{"compound": "Y4ScIr5", "space_group": "P4/mmm, No. 123", "method": "r2SCAN meta-GGA", "density of states at the Fermi energy [per eV per atom]": 0.29}
{"compound": "LaY2Pd2Al7", "space_group": "R-3m, No. 166", "method": "r2SCAN meta-GGA", "density of states at the Fermi energy [per eV per atom]": 0.44}
{"compound": "Na2CuZnF8", "space_group": "Cmmm, No. 65", "method": "r2SCAN meta-GGA", "density of states at the Fermi energy [per eV per atom]": 0.40}
{"compound": "Ag2Au9Sn", "space_group": "P4/mmm", "method": "r2SCAN meta-GGA", "density of states at the Fermi energy [per eV per atom]": 0.33}
{"compound": "Sc5SbS4", "space_group": "Immm, No. 71", "method": "r2SCAN meta-GGA", "density of states at the Fermi energy [per eV per atom]": 0.50}
{"compound": "Zr6RhGe2", "space_group": "P-62m, No. 189", "method": "r2SCAN meta-GGA", "density of states at the Fermi energy [per eV per atom]": 1.17}
{"compound": "YRu2GeP", "space_group": "I4mm", "method": "r2SCAN meta-GGA", "density of states at the Fermi energy [per eV per atom]": 0.32}
{"compound": "NbPd7", "space_group": "I4/mmm, No. 139", "method": "r2SCAN meta-GGA", "density of states at the Fermi energy [per eV per atom]": 0.41}
{"compound": "Y2Pt8B", "space_group": "Amm2, No. 38", "method": "r2SCAN meta-GGA", "density of states at the Fermi energy [per eV per atom]": 0.40}
{"compound": "RbGdCuS3", "space_group": "Cmcm, No. 63", "method": "r2SCAN+rVV10", "density of states at the Fermi energy [per eV per atom]": 0.48}
{"compound": "Ni2PTe2", "space_group": "P63/mmc", "method": "r2SCAN+rVV10", "density of states at the Fermi energy [per eV per atom]": 0.50}
{"compound": "LaTeS", "space_group": "P4/nmm", "method": "r2SCAN+rVV10", "density of states at the Fermi energy [per eV per atom]": 0.22}
{"compound": "Nb2VFe", "space_group": "P4/mmm", "method": "r2SCAN meta-GGA", "density of states at the Fermi energy [per eV per atom]": 0.76}
{"compound": "Ca7Pd3", "space_group": "P6_3mc, No. 186", "method": "r2SCAN meta-GGA", "density of states at the Fermi energy [per eV per atom]": 0.61}
{"compound": "CaRh3C", "space_group": "Pm-3m", "method": "r2SCAN meta-GGA", "density of states at the Fermi energy [per eV per atom]": 0.72}
{"compound": "LiY2Os", "space_group": "Fm-3m", "method": "r2SCAN meta-GGA", "density of states at the Fermi energy [per eV per atom]": 0.65}